amorphous InGaZnO4, In atom (bonded to 6 O; 3.62 Å from the defect) at interstitial H (charge -1; as a hydroxyl; nearest metals Ga at 2.3 Å, Ga at 2.4 Å, Ga at 2.7 Å, Zn at 2.7 Å and Zn at 2.7 Å) by HSE06 on r2SCAN geometries (remark: such values missed their lab check, which had only other elements; a learned potential made the glass; the structure isn't a minimum in HSE06; it may ionize in a larger cell; metals trap two of the electrons, and in HSE06 such forms are almost never as stable as charge +1; includes a lasting rearrangement of the glass) → ¹¹⁵In C_Q -193 MHz
methylated amorphous SiO2 (a model of SiOCH), with 2.8 Si-CH3 and 1.4 OH per nm², reaction BuCHCH2 → C6H12(CH3)* (in which the surface's Si-C bond parts, with what it took from the surface in brackets; BuCHCH2 = 1-hexene), 1.45 nm² cell, gas at 10 Pa by transition-state theory on optB88-vdW//r2SCAN+rVV10 (remark: r2SCAN+rVV10 missed its lab check on sticking probabilities; one patch of a glass that a learned potential made; the slab may have a lower form; with estimated vibrations) → common logarithm of the net per-site reaction rate in s⁻¹ at 150 °C, competition from other reactions ignored -34.2, common logarithm of the net per-site reaction rate in s⁻¹ at 250 °C, competition from other reactions ignored -28.0, common logarithm of the net per-site reaction rate in s⁻¹ at 350 °C, competition from other reactions ignored -23.7, common logarithm of the net per-site reaction rate in s⁻¹ at 450 °C, competition from other reactions ignored -20.5
reaction of adsorbed MoO2Br2 with adsorbed AlH3 to form adsorbed AlH3Br and MoO2Br on Mo(110) by r2SCAN+rVV10//rev-vdW-DF2 (remark: the same calculation in rev-vdW-DF2 missed its lab check; the path may rise further; only an estimate, as no saddle converged) → transition-state energy relative to the separately adsorbed reactants 0.83 eV
amorphous Si2N2O with 1.7 NH2, 3.4 OH and 3.4 NH per nm², reaction N-H* + Hf(NEtMe)4 → N-Hf(NEtMe)3* + HNEtMe (Hf(NEtMe)4 = tetrakis(ethylmethylamido)hafnium), 1.18 nm² cell, gas at 10 Pa by transition-state theory on HSE06-D3(BJ)//r2SCAN+rVV10 (remark: r2SCAN+rVV10 missed its lab check on sticking probabilities; crowded by its periodic images; its edge-sharing tetrahedra may be unusually reactive; one patch of a glass that a learned potential made; the slab has a lower form; with estimated vibrations) → decadic logarithm of the rate coefficient in s⁻¹ for reaction out of the adsorbed state at 250 °C 5.0